DFT results

Crystal, Space group, System, Functional, Remark, Substitution energy E_sub [eV]
Hf3Sn2S2Se8, "P-3m1, no. 164", "Ga_Sn center, 1/6 substitution", r²SCAN, doubtful: it includes the strain energy of another functional's geometry, 0.7
Sc4SiTe3, "I4/mmm, no. 139", "Sb_Si center, 1/4 substitution", HSE06, -, -0.8
Rb2NaInI4, "P2/m, no. 10", "Zn_In center, 1/4 substitution", r²SCAN, -, 1.5
Ti2C, "Fd-3m, no. 227", "Ge_Ti center, 1/32 substitution", r2SCAN+SOC, -, 2.9
In3GaAl4P8, P3m1, "Si substituting for Ga, 1 in 4", MACE-MPA-0 (machine-learned potential), -, 0.9
TaNbCo3Cu, "Amm2, no. 38", "Mo_Ta center, 1/6 substitution", PBEsol, -, 0.5
Heusler FeCo2Ge, -, "Mg_Co center, 1/16 substitution", r2SCAN+rVV10, doubtful: it includes the strain energy of another functional's geometry, 1.9
NiSi, Pmmn, "Au substituting for Si, 1 in 16", MACE-MPA-0 (machine-learned potential), doubtful, 1.8